Sn3PbTeSe3 in Amm2 was studied in PBEsol, where its excess enthalpy over a mechanical mixture of Cmmm PbSn3Te4 and Cmmm PbSn3Se4 equals 14.28 meV atom⁻¹, its VRH Poisson's ratio equals 0.257, its longitudinal acoustic velocity (polycrystalline average) equals 3.373 km s⁻¹, its aggregate shear-wave velocity V_S equals 1.928 km s⁻¹ and its elastic Debye temperature θ_D equals 209.6 K.